DFT results

At the r²SCAN+SOC level, AlSc<sub>2</sub>Rb<sub>3</sub>Sb<sub>3</sub>H<sub>3</sub> [R3] shows a formation energy from the elements of -0.56 eV atom⁻¹. According to r²SCAN+SOC, KBa2InBr6 [R3] has a formation energy from the elements of -2.12 eV atom⁻¹. Experiment gives NaHSe (phase not stated) a formation enthalpy of -27.8 kcal/mol (298 K). At the r2SCAN meta-GGA level, NaHSe [R3m] shows a formation energy from the elements of -0.71 eV atom⁻¹. At the HSE06 hybrid DFT level, SrSbNO2 [Ima2] shows a formation energy from the elements of -1.31 eV atom⁻¹. At the OFR2 level, Co<sub>2</sub>ZrSi<sub>2</sub> [I4/mmm] (remark: doubtful: it includes the strain energy of another functional's geometry) shows a formation energy from the elements of -0.80 eV atom⁻¹. According to optB88-vdW, Cd<sub>6</sub>Te<sub>4</sub>SSe [Cm] (remark: doubtful: it includes the strain energy of another functional's geometry) has a formation energy from the elements of -0.49 eV atom⁻¹. At the r²SCAN+D3(BJ) level, AuRbO<sub>2</sub> [Cmcm] shows a formation energy from the elements of -0.89 eV atom⁻¹. At the DFT-LDA level, Ti<sub>4</sub>C<sub>2</sub>GeZn [P-6m2] (remark: doubtful: it includes the strain energy of another functional's geometry) shows a formation energy from the elements of -0.75 eV atom⁻¹. According to DFT-LDA, AlZnSbS [R3m] (remark: doubtful: it includes the strain energy of another functional's geometry) has a formation energy from the elements of -0.44 eV atom⁻¹. According to DFT-LDA, NiCoGe<sub>2</sub>Si<sub>2</sub> [R-3m] (remark: doubtful: it includes the strain energy of another functional's geometry) has a formation energy from the elements of -0.35 eV atom⁻¹. According to mBEEF, SnIn<sub>3</sub>Au<sub>2</sub> [R3m] (remark: doubtful: it includes the strain energy of another functional's geometry) has a formation energy from the elements of -0.35 eV atom⁻¹. According to DFT (PBEsol), In<sub>2</sub>Ga<sub>2</sub>YLa [P-3m1] has a formation energy from the elements of -0.57 eV atom⁻¹. At the vdW-DF2 level, CaGeF<sub>6</sub> [R-3] shows a formation energy from the elements of -3.20 eV atom⁻¹. At the vdW-DF-C09 level, Co<sub>2</sub>LaMgP<sub>2</sub> [P-3m1] shows a formation energy from the elements of -0.81 eV atom⁻¹. At the revTPSS level, MoLi<sub>3</sub>Se<sub>3</sub>F<sub>3</sub> [R3] (remark: doubtful: it includes the strain energy of another functional's geometry) shows a formation energy from the elements of -1.58 eV atom⁻¹. According to LAK, AlNiLa [C2/m] (remark: doubtful: it includes the strain energy of another functional's geometry) has a formation energy from the elements of -0.49 eV atom⁻¹. At the DFT (PBEsol) level, AlZr<sub>3</sub>C<sub>2</sub>N<sub>2</sub> [P3m1] shows a formation energy from the elements of -0.93 eV atom⁻¹. At the HSE06 hybrid DFT level, Sc2Ni2Te [P-6m2] (remark: doubtful: it includes the strain energy of another functional's geometry) shows a formation energy from the elements of -0.70 eV atom⁻¹. At the WC level, HfLaNaO<sub>4</sub> [P4/nmm] (remark: doubtful: it includes the strain energy of another functional's geometry) shows a formation energy from the elements of -3.08 eV atom⁻¹. According to r2SCAN meta-GGA, Zr3Ge3Ta2C2 [Fmmm] has a formation energy from the elements of 0.38 eV atom⁻¹. According to r²SCAN+rVV10, Ni<sub>8</sub>PtPdCo<sub>2</sub> [C2/m] has a formation energy from the elements of -0.01 eV atom⁻¹. According to SevenNet-0 (machine-learned potential), SrCaAl4O8 [Pm] has a formation energy from the elements of -3.04 eV atom⁻¹. According to SCAN, NiTiHfSi<sub>3</sub> [Amm2] (remark: doubtful: it includes the strain energy of another functional's geometry) has a formation energy from the elements of -0.47 eV atom⁻¹. At the DFT-LDA level, ordered Cd<sub>0.25</sub>Zn<sub>0.75</sub>WO<sub>4</sub> [P2] (remark: doubtful: it includes the strain energy of another functional's geometry) shows a formation energy from the elements of -2.26 eV atom⁻¹.